Q: What does r2SCAN+rVV10 give for CsH2Se2Tl (space group No. 87)?
A: The volumetric mass density is 5.42 g/cm^3, the energy relative to competing phases is 21 meV atom⁻¹ and the cohesive energy is 2.75 eV/atom.

Task: estimate the DFT-r2SCAN result for Co2Er3Ge3 (space group No. 63).
Answer: volumetric mass density 9.44 g/cm^3, energy relative to competing phases -6 meV atom⁻¹ and electronic density of states at the Fermi level N(EF) 0.32 per eV per atom

Q: What does DFT-r2SCAN give for RbSc15O4 (space group P-3m1)?
A: The volumetric mass density is 3.43 g/cm^3, the energy relative to competing phases is 69 meV atom⁻¹, the cohesive energy is 4.84 eV/atom and the electronic density of states at the Fermi level N(EF) is 0.54 per eV per atom.

Q: What does DFT-r2SCAN give for CoSnTe (space group No. 61)?
A: The volumetric mass density is 8.33 g/cm^3, the energy relative to competing phases is 113 meV atom⁻¹ and the cohesive energy is 3.47 eV/atom.

Task: estimate the vdW-DF3-opt2 result for AsS16Se16Si15 (space group No. 1).
Answer: volumetric mass density 3.20 g/cm^3 and energy relative to competing phases 41 meV atom⁻¹

Q: What does DFT-r2SCAN give for zincblende magnesium selenide?
A: The volumetric mass density is 3.27 g/cm^3, the energy relative to competing phases is 5 meV atom⁻¹ and the cohesive energy is 3.59 eV/atom.
Measurements on MgSe (phase not stated) find a cohesive energy of 662 kJ/mol (heats of formation). Measurements on MgSe (rock salt, Fm-3m) find a density of 4.21 g/cm³.

Task: estimate the DFT-r2SCAN result for AcHf2N3 (space group No. 164).
Answer: volumetric mass density 12.37 g/cm^3, energy relative to competing phases 28 meV atom⁻¹, cohesive energy 6.79 eV/atom and electronic density of states at the Fermi level N(EF) 0.21 per eV per atom

Task: estimate the DFT-r2SCAN result for Li9N5W (space group No. 82).
Answer: volumetric mass density 3.62 g/cm^3, energy relative to competing phases 20 meV atom⁻¹ and cohesive energy 3.84 eV/atom